In2GaAlO6 [P-6m2] / PBEsol / wavenumber of the lowest-lying optical phonon at the Brillouin zone centre (negative if imaginary): 87.22 cm^-1 / mean electronic dielectric constant ε_∞: 4.232 / long-wavelength index of refraction (isotropic average): 2.057 / linear birefringence (e-ray index minus o-ray index): -0.022
Ca3SiTe [P-6m2, No. 187] / PET-OMat-S (machine-learned potential) / ΔH_f: -0.76 eV per atom
SnBa2 [Pnma, No. 62], uniaxial strain ε = +1.5% along [001] / RPBE / cell volume per atom: 46.5 A^3/atom
anhydrous magnesium chloride (MgCl2) [Pnnm, No. 58] / PBEsol / wavenumber of the lowest-lying optical phonon at the Brillouin zone centre (negative if imaginary): 57.32 cm^-1 / mean electronic dielectric constant ε_∞: 3.122 / long-wavelength index of refraction (isotropic average): 1.767; vs measured: MgCl2 (hexagonal): refractive index 1.59 (at 589 nm, lower of two listed values)